| Formula | Theory | Energy from the start [eV] |
|---|---|---|
| Si: silicon with 3 C and 2 N added, structure 5aee42 | PBEsol | -0.59 |
| HfO2: the (−111) surface of monoclinic HfO2 with 3 O and 2 H added, structure 928abb | PBEsol | -1.55 |
| Ru: the Ru(0001) surface with 1 C, 2 N and 2 H added, structure 18d30b | PBEsol | -0.08 |
| SiO2: α-quartz with 1 B and 2 N added, and 1 O and 1 Si removed, structure a9fe6a | PBEsol | -1.74 |
| Cu: the Cu(100) surface with 2 Cu and 1 Si added, structure 41e3da | PBEsol | -0.87 |
| In2O3: In2O3 with 3 O and 1 H added, in charge state −1, structure b05f86 | r²SCAN | -0.26 |
| MgO: MgO with 2 B and 1 H added, and 3 Mg removed, in charge state −2, structure f13080 | PBEsol | -3.46 |
| GaN: GaN with 1 C, 1 Si and 2 H added, and 1 Ga removed, in charge state +2, structure edd58b | r²SCAN | -4.18 |